GFN1-xTB (tight binding) gives Ga3AlInBP6 (Cm, #8) a volume of 21.0 Å³/atom.
DD-r2SCANH predicts that P(S) (site 1 of 6) in ordered Cd0.875Zn0.125S (Amm2, #38) (1 in 16) (remark: doubtful: the k-mesh, or the interpolation on it, may be too coarse) has a computed largest gap near EF of 1.398 eV, a total magnetization of the cell of 1 μ_B and a maximum site-projected spin moment of 0.295 μ_B.
r²SCAN gives neutral V(Mg) in SnMgK2Te4 (I-42m, #121) (32-atom cell) an average outward breathing displacement of the defect's nearest neighbours of 0.040 Å and a maximum atomic displacement in the host lattice of 0.128 Å.
r²SCAN gives S substituting for N (site 2 of 2) in CaSiN2 (Pna21) (1 in 16) an a of 5.509 Å, a lattice parameter b of 7.194 Å, a length of lattice vector c of 5.257 Å, a doped-site bond distance d_avg, averaged over the 2 nearest neighbours of 2.229 Å and a volume change per atom of 5.087 %.
GGA-PBEsol predicts that the (101) surface plane of Ga4V2Ca (I4/mmm, #139) (12.1 Å film) has a near-Fermi-level density of states (DOS, window half-width ≈ 0.2 eV) of 0.666 states/eV per atom.
LDA predicts that the (11-20) surface plane of Zn3Au3Ca (P6_3/m, #176) (8.3 Å film) (remark: doubtful) has a near-Fermi-level density of states (DOS, window half-width ≈ 0.2 eV) of 0.321 states/eV per atom.
optPBE-vdW gives the (010) surface plane of Bi2BaO6 (Fddd, #70) (6.1 Å film) an IP of 6.38 eV.
GGA-PBEsol predicts that a neutral Sc vacancy (14-fold site) in Sc9Al3N2 (P-3m1) (28-atom cell) has a near-Fermi-level density of states (DOS, window half-width ≈ 0.4 eV) of 0.720 states/eV per atom.